Simulation summary

crystal; symmetry; theory; result
NbMnPt6; P4/mmm, tetragonal; DFT-r2SCAN; "Nb local moment 0.05 μ_B; Mn local moment 4.25 μ_B"
Lu6IrBr10; P-1; r2SCAN+rVV10; Ir local moment -0.04 μ_B
MnGaAm2O6; P21/c, monoclinic; r2SCAN+U; "Mn local moment -3.30 μ_B; Am local moment 5.41 μ_B"
HgAuUTe3; Cmcm, orthorhombic; r2SCAN+rVV10; "Au local moment -0.04 μ_B; U local moment 2.18 μ_B"
Ni2IrSi; P4/mmm; DFT-r2SCAN; "Ni local moment 0.42 μ_B; Ir local moment 0.10 μ_B"
Tl3VBr7; C2, monoclinic; r2SCAN+U+rVV10; V local moment 1.78 μ_B
La2Pu2O7; Fd-3m, cubic; r2SCAN+U; Pu local moment 3.57 μ_B
Co2Zn; I4/mmm, tetragonal; DFT-r2SCAN; "Co local moment 1.91 μ_B; Zn local moment -0.05 μ_B"
Sc3Mg3Co; Fd-3m, cubic; DFT-r2SCAN; "Sc local moment 0.16 μ_B; Co local moment -0.60 μ_B"
Sc12NiIn3; P4/mmm, tetragonal; DFT-r2SCAN; Ni local moment -0.03 μ_B
Ni5Ir; Cmmm; DFT-r2SCAN; Ir local moment 0.76 μ_B
CoAgSn4; C2/c, monoclinic; DFT-r2SCAN; Co local moment 0.83 μ_B